DFT results

CaZn2AsBi [P3m1, no. 156], Bi_i^0 center, 30-atom host supercell, chemical potentials taken from the elemental phases | PET-MAD-S 1.6 (machine-learned potential) | formation energy 2.99 eV